First-principles data

VSc$_{2}$MgO$_{6}$ in P1
functional: optPBE-vdW
remark: doubtful
computed widest gap near the Fermi level: 2.258 eV